DFT results

## RuAl in Pm-3m, interstitial I, I takes a site of Al and pushes that atom out, under 1 bar of I2, if no compound forms
DFT-r2SCAN results
remark: not checked against measurements; the lowest interstitial has a host atom off its site, which may take a high barrier to reach; the small cell strains the interstitial, raising its energy
log10 of the solubility in I atoms per host atom (100 °C): -117.1
log10 of the solubility in I atoms per host atom (400 °C): -66.7
log10 of the solubility in I atoms per host atom (800 °C): -43.3

## Al in Fm-3m, interstitial I, I takes a site of Al and pushes that atom out, under 1 bar of I2, if no compound forms
RPBE on rescaled r2SCAN geometries results
remark: not checked against measurements; the small cell strains the interstitial, raising its energy
log10 of the solubility in I atoms per host atom (100 °C): -82.5
log10 of the solubility in I atoms per host atom (400 °C): -47.2
log10 of the solubility in I atoms per host atom (800 °C): -30.8